Computed values

With PBE, we obtain for AlGaYN3 (space group Cm) (under uniaxial strain of -1.5% in the [001] direction) an a of 5.887 angstrom, a b of 10.30 angstrom, a length of lattice vector c of 5.151 angstrom, a volumetric mass density of 4.841 g/cm3, an average nearest-neighbor distance of 1.978 angstrom and a d_min(N–first shell) of 1.889 angstrom.
With r²SCAN, we obtain for CdPbGeS4 (space group I-4) (ε_biax = +2.4% in the (001) plane) a calculated lowest direct band-gap energy E_dir of 2.577 eV.
With PW91, we obtain for SnCdS2 (space group P4/mmm) (remark: doubtful) an average Fermi velocity of 6.763 10⁵ m/s.
With PBE, we obtain for Y2GeSiO7 (space group Cm) a conduction-band effective mass of 0.49 m0.
With r²SCAN, we obtain for Sc2Pb3O5F2 (space group I4/mmm) a calculated lowest direct band-gap energy E_dir of 2.860 eV.
Calculations on Ni2NBr (space group P3m1) with LDA yield an average DOS within approximately ±0.2 eV of the Fermi level of 1.011 states/eV per atom, a modulus of rigidity (Hill average) of 25.53 GPa, an isotropic Young's modulus in the Voigt–Reuss–Hill (VRH) scheme of 71.72 GPa, a C11 of 177.8 GPa, a C12 of 135.1 GPa and a C13 of 83.60 GPa.
Calculations on rutile RuO2 (ε_biax = -1% in the (001) plane) with LDA yield an average DOS within approximately ±0.2 eV of the Fermi level of 0.532 states/eV per atom, a strain energy of 2.919 meV/atom and a mean biaxial stress (tension positive) of -4.792 GPa.
With PET-OMAD-S+D3(BJ) (machine-learned potential), we obtain for In3P2Sb (space group P3m1) an average volume per atom of 27.3 Å3/atom.
With PBE, we obtain for Co2Fe3Ti (space group Cmmm) (ε_biax = -3% in the (010) plane) (remark: doubtful) a calculated Eg of 0.00 eV.
Calculations on Mg2Cd2Zn3Se7 (space group R3m) with PBE yield an average volume per atom of 26.3 Å3/atom.
Calculations on Al2TiCo (space group P4/mmm) with PET-OMat-S (machine-learned potential) (remark: without LO-TO splitting) yield a highest phonon wavenumber at q = 0 (without LO–TO splitting) of 340 cm^-1.
With r²SCAN, we obtain for TaNb3As2P2 (space group Pmm2) an a of 3.388 angstrom, a b of 3.396 angstrom, a length of lattice vector c of 11.61 angstrom, a volumetric mass density of 8.344 g/cm3, an average nearest-neighbor distance of 2.567 angstrom and a d_min(P–first shell) of 2.534 angstrom.